Simulation summary

We ran PBE on ZrTaC2 (P4/mmm) (+4.5% [001]/[110] shear strain) and found that its calculated energy band gap is 0.0 eV. When ordered Sn0.5Si0.5Se2 (P2) is calculated with MACE-MPA-0 (machine-learned potential), the formation energy is -0.3 eV atom⁻¹. When PdNi3Si4 (Pm) (+2.4% [001] uniaxial strain, lateral dimensions fixed) is calculated with r2SCAN, the N(E) within ~0.2 eV of E_F is 0.282 states/eV per atom, the E(ε) − E(0) is 5.734 meV atom⁻¹ and the σ (uniaxial, tension positive) is 5.861 GPa. We ran revTPSS on rock-salt aluminum arsenide (Fm-3m) and found that its N(E) within ~0.2 eV of E_F is 0.377 states/eV per atom, its average band velocity magnitude at E_F is 7.494 10⁵ m/s and its total energy per atom referenced to the wurtzite (B4) structure is 198.9 meV atom⁻¹. When Co6HfZr2Si6 (C2/m) ((001) biaxial strain, ε = -1.6%) is calculated with PBEsol, the mean atomic volume is 13 Å^3/atom. When In2BN3 (P3m1) is calculated with WC (remark: doubtful: the gap is so narrow that the bands may be inverted), the directionally averaged hole effective mass (harmonic mean) is 0.173 m_e. We ran r2SCAN on TaIrO4 (P21/c) and found that its minimum distance from Ta to its nearest neighbors is 1.991 Å and its longest Ta bond length in the first coordination shell is 2.031 Å. We ran PBEsol on Ti4Co7Ge6 (Im-3m) ([111] axis strained uniaxially by -1%) and found that its E(ε) − E(0) is 1.212 meV atom⁻¹ and its σ (uniaxial, tension positive) is -3.068 GPa.